## RuVO5 (P2_1/c, #14)
r2SCAN+rVV10 results
density: 5.34 g/cm³
energy above competing phases: 21 meV/atom
cohesive energy: 5.47 eV/atom

## Ti4MnN2 (Cmcm, #63), (012) face
r2SCAN results
work function: 4.07 eV

## CaCdSe2 (R-3m)
r2SCAN results
energy of formation: -1.47 eV/atom

## Ba2Sr2BeO5 (P212121)
r2SCAN results
volume: 17.5 Å³/atom

## Y3NiO6 (P2/m, #10)
r2SCAN+U results
density: 5.19 g/cm³
energy above competing phases: 154 meV/atom

## rhenium diboride (R-3m, #166)
r2SCAN results
energy of formation: -0.38 eV/atom

## CaFeAl2 (Cmcm, #63), double counting: fixed, bands: pbesol, kelvin: 600
PBEsol+DMFT at 600 K with a fixed double counting results
magnetic ions' share of the states at the poorer edge of the gap by DMFT, taken as 0 if there is no gap or a wide band sets it: 0.00 %

## AgMnFeO4 (P2/c)
r2SCAN+U results
energy of formation: -1.42 eV/atom

## MnCoB3 (Cmcm, #63)
r2SCAN+DMFT at 600 K with a fixed double counting, paramagnetic results
paramagnet's gap by DMFT: 0.0 eV
largest instantaneous local moment along one axis by DMFT: 2.26 μB
lasting local moment by DMFT: 1.41 μB

## CoGeMoSe6 (P1, #1)
r2SCAN+rVV10 results
volume: 22.9 Å³/atom

## Ba3Ti4O9 (C2)
r2SCAN+U results
largest atomic moment: 0.65 μB
magnetisation: 0.00 T
lead of parallel spins over the best other order: -2 meV per magnetic atom

## PtV2Te3 (R-3c)
r2SCAN+rVV10 results
volume: 22.1 Å³/atom